Calculated properties

[r2SCAN+rVV10] hydroxylated low-cristobalite SiO2(101) with 4.9 non-geminal silanols per nm², etch step (*O)3SiF + HF(g) → (*O)2SiF2 + *OH (HF breaking the Si-O back bond, with a neighbouring group of the surface as the proton's relay), 1.63 nm² cell (remark: not checked against measurements): adsorption energy before reaction (negative if bound) = -0.67 eV, reaction energy (from the separated reactants to the product) = 0.21 eV, reaction energy (from the separated reactants to the product, at the best site found) = -0.47 eV
[r2SCAN+rVV10] H-terminated Si(100)-(2×1), one H per dimer atom, etch step (*Si)2(*SiH)SiF + H2O2(g) → (*Si)2SiF(OH) + *SiH(OH) (H2O2 breaking the Si-Si dimer bond), 1.18 nm² cell (remark: not checked against measurements): adsorption energy before reaction (negative if bound) = -0.32 eV, reaction energy (from the separated reactants to the product, at the best site found) = -5.61 eV